RuSiGe (Ge fraction 0.109) (P2_13, No. 198), randomly substituted solid solution; DFT-HSE06; theoretical bandgap energy 0.72 eV
Lu2Ru1.5Sn0.5O7 (Fd-3m), random alloy; DFT-HSE06; theoretical bandgap energy 1.86 eV
C4H4O2N2 (P-1, No. 2); r²SCAN+rVV10; theoretical bandgap energy 2.50 eV
V1.5Ti1.5O5 (C2/c, No. 15), randomly substituted solid solution; DFT-HSE06; theoretical bandgap energy 0.78 eV
SbAs2P (Pm); r²SCAN+rVV10; theoretical bandgap energy 0.00 eV
Se8Zr5 (Cm, No. 8); r²SCAN+rVV10; theoretical bandgap energy 0.00 eV
O18Ru7Sr2 (P-1, No. 2); DFT-r2SCAN; theoretical bandgap energy 0.07 eV
Ba2Fe3LaO9 (P-3m1, No. 164); DFT-r2SCAN; theoretical bandgap energy 0.42 eV
ZrAuGa (P-6m2); DFT-r2SCAN; theoretical bandgap energy 0.00 eV
Ni0.5Cu0.5WO4 (P2/c, No. 13), randomly substituted solid solution; DFT-HSE06; theoretical bandgap energy 3.15 eV
InGaP (In fraction 0.492) (F-43m, No. 216), randomly substituted solid solution; DFT-HSE06; theoretical bandgap energy 1.98 eV [experimental value: In0.492Ga0.508P (R3m): band gap 1.81 eV (film, 298 K, direct, spontaneously ordered (along [111]), PL peak energy, photoluminescence peak)]
BaBr2H6N2 (R-3m, No. 166); r²SCAN+rVV10; theoretical bandgap energy 4.92 eV
(Al0.625Co0.375)2O3 (R-3c, No. 167), randomly substituted solid solution; DFT-HSE06; theoretical bandgap energy 4.11 eV
Ca5Ga6O14 (Cmc2_1, No. 36); DFT-r2SCAN; theoretical bandgap energy 3.83 eV
Sn2SeS3 (Pmn21); r²SCAN+rVV10; theoretical bandgap energy 1.17 eV
PtS (P42/mmc); DFT-r2SCAN; theoretical bandgap energy 0.79 eV [experimental value: band gap 0.64 eV (thermal gap)]
Ba2Co4La2O11 (Pmmm, No. 47); DFT-r2SCAN; theoretical bandgap energy 0.29 eV
Pt0.619Nb0.381Se2 (P-3m1, No. 164), randomly substituted solid solution; DFT-HSE06; theoretical bandgap energy 0.29 eV
Sr2Cr0.75Al0.25TaO6 (Fm-3m, No. 225), randomly substituted solid solution; DFT-HSE06 (remark: The cell didn't keep the structure that is given, since the atoms of one kind of site moved 0.18 Å together, so its values are those of a distorted form); theoretical bandgap energy 4.07 eV
O6RuSr2Y (P2_1/c, No. 14); DFT-r2SCAN; theoretical bandgap energy 1.10 eV
Ga1.917Rh0.083Se3 (Cc), random alloy; DFT-HSE06; theoretical bandgap energy 0.90 eV
C2GaV3 (P6_3/mmc, No. 194); DFT-r2SCAN; theoretical bandgap energy 0.00 eV
Mo(S0.9395Te0.0605)2 (R3m, No. 160), randomly substituted solid solution; DFT-HSE06; theoretical bandgap energy 1.45 eV
InGaP (In fraction 0.631) (F-43m, No. 216), randomly substituted solid solution; DFT-HSE06; theoretical bandgap energy 1.80 eV